Computed values

[r²SCAN+SOC] PbSn3Cl8 in Pm-3m, cubic: valence-band spin splitting = 0.00 meV, linear-in-k valence-band spin-splitting parameter = 0.00 eV Å, conduction-band spin splitting Δ_c = 0.00 meV, spin-splitting coefficient α_CB = 0.00 eV Å
[DFT (r2SCAN)] Sr3Pd4In4 in I-43m, cubic: E_f = -0.66 eV atom⁻¹
[DFT (r2SCAN)] Mg2Ga2Al in P4/mbm: hyperbolic spectral bandwidth Δ(ħω) = 0.00 eV, ⟨ε_2^inter⟩ (800–2500 nm) = 36
[r²SCAN+rVV10] Cs3CeBi2Se6 in C2/m: valence-band separation E_v1 − E_v2 within the VBM spin channel = 1.38 eV, magnitude of the VBM offset between spin channels = 1.39 eV
[r²SCAN+U shifted to the HSE06 gap] SrUNbO6 in P-31c, trigonal: refractive index at 589 nm (E ⊥ c) = 2.13, real part of the refractive index for E ∥ c at 589 nm = 1.90
[r²SCAN+rVV10] Tl6AtBr5 in C2/m: theoretical E_g (direct) = 2.14 eV, theoretical SOC-corrected band gap = 1.72 eV, theoretical lowest direct bandgap including spin-orbit interaction = 1.72 eV
[r²SCAN+rVV10] K2TiSb2Se6 in C2/m: principal EFG component V_zz at the K site = -1.53 ×10²¹ V/m², EFG asymmetry (K) = 0.51, magnitude of e²qQ/h at the K site = 2.23 MHz, highest pure quadrupole resonance frequency of potassium = 1.16 MHz, principal EFG component V_zz at the Ti site = -1.07 ×10²¹ V/m², EFG asymmetry (Ti) = 0.29
[hybrid DFT (HSE06)] Y6CTe5 in C2/m, monoclinic: theoretical energy band gap = 0.00 eV
[DFT (r2SCAN)] Ca2PtGa6 in P-3m1, trigonal: unscreened Drude ħω_p = 4.94 eV, lowest principal unscreened plasma frequency = 4.82 eV, ħω of the lowest plasmon = 14.03 eV, plasmonic figure of merit −ε′/ε″ at 633 nm = 0.70, solar absorptance of an opaque sample = 32 %, VLT (10 nm film) = 24 %
[DFT (r2SCAN)] ReGaGe in I4mm, tetragonal: Re 5d electron count per atom (filled states) = 6.2, centroid of the occupied Re 5d PDOS (E_VBM = 0) = -2.78 eV, Ga 4s electron count per atom (filled states) = 1.0, centroid of the occupied Ga 4s PDOS (E_VBM = 0) = -7.16 eV, Ga 4p electron count per atom (filled states) = 2.1, centroid of the occupied Ga 4p PDOS (E_VBM = 0) = -4.96 eV
[DFT (r2SCAN)] Ca3ScPd4 in P4/mmm, tetragonal: modulus of elasticity in shear = 26.5 GPa, tensile modulus = 70.5 GPa, ν = 0.33, crystallographic density D_x = 5.96 g/cm^3, bulk modulus = 69.6 GPa, universal anisotropy index A^U = 0.10
[DFT (r2SCAN)] AmRe3O12 in P63/m: principal EFG component V_zz at the Re site = -3.78 ×10²¹ V/m², EFG asymmetry (Re) = 0.25, magnitude of e²qQ/h at the Re site = 177 MHz, highest pure quadrupole resonance frequency of rhenium = 52.6 MHz